DFT results

Within WC, Pd6ZrSc (space group P4/mmm, tetragonal) is found to have a density of electronic states g(E) within roughly 0.2 eV on either side of the Fermi level of 0.365 states/eV per atom.
Au2PdTi (space group Pmmn, orthorhombic) was studied in DFT (PBEsol), where its bulk modulus equals 188 GPa.
Within AM05, NbZr5N6 (space group P-6m2, hexagonal) is found to have a mean atomic volume of 11.6 A^3/atom.
Pt2Sr (space group Fd-3m, cubic) was studied in LDA (VWN), where its density of electronic states g(E) within roughly 0.2 eV on either side of the Fermi level equals 0.697 states/eV per atom.